First-principles data

We ran HSE06 on r²SCAN geometries on an O atom (bonded to 1 In and 3 Zn; 3.28 Å from the defect) at an O vacancy holding one H (charge +1; as H on metal; the missing O was bonded to 3 In and 1 Zn; nearest metals Zn at 1.8 Å, In at 2.1 Å, In at 2.4 Å, In at 2.5 Å and Ga at 3.6 Å) in InGaZnO4 in the amorphous phase (remark: such values missed their lab check; a learned potential made the glass) and found that its C_Q(¹⁷O) is 3.40 MHz.
We ran rev-vdW-DF2//r²SCAN+rVV10 on Mo(CO)6 adsorbed on a full inhibitor layer of butyltrihydroxysilane (bound by Si(nBu)(OH)3 → SiC4H11O3* + ½ H2; 5.4 per nm²), less one molecule per cell, on bare W(110) (1.48 nm² cell) (remark: not checked against measurements; the reference layer relaxed to a lower form) and found that its adsorption energy for molecular (undissociated) adsorption, negative if favorable is -0.48 eV.